Calculations on tetragonal Ta$_{2}$WB$_{2}$(100) (space group P4/mbm, tetragonal) (15.2 Å film) with GGA-PBEsol yield a workfunction of 4.36 eV. With vdW-DF-C09, we obtain for monoclinic Sc$_{4}$TiO$_{4}$Se$_{4}$(100) (space group C2/m, monoclinic) (6.6 Å film) a density of states within about 0.2 eV of the Fermi energy of 0.358 states/eV per atom. With DFT-LDA, we obtain for the (100) surface of CoAlGe (space group P4/nmm) (9.7 Å film) a density of states within about 0.2 eV of the Fermi energy of 0.559 states/eV per atom and a largest on-site spin moment of 0.000 Bohr magnetons. With PBEsol+D3(BJ), we obtain for the (010) surface of AgCdInSe3 (space group Cm) (4.3 Å film) a calculated band gap E$_{g}$ of 1.60 eV. Calculations on tetragonal BaYCo$_{4}$P$_{4}$(101) (space group P4/mmm, tetragonal) (14.1 Å film) with r²SCAN yield a density of states within about 0.2 eV of the Fermi energy of 0.542 states/eV per atom. With HSE, we obtain for the (010) surface of In2GaAl2As5 (space group Imm2) (4.1 Å film) an electron affinity (EA) of 3.52 eV. With DFT-LDA, we obtain for a neutral O vacancy (site 3 of 4) in Mg3Cd3Zn2O8 (space group C2/m) (32-atom cell, from the pure elements) (remark: doubtful: it includes the strain energy of another functional's geometry) a defect formation energy of 3.93 eV. Calculations on trigonal Li$_{2}$NbF$_{6}$ (space group P-31m, trigonal) with r²SCAN+SOC (remark: doubtful: it includes the strain energy of another functional's geometry) yield a formation energy per atom of -3.20 eV/atom.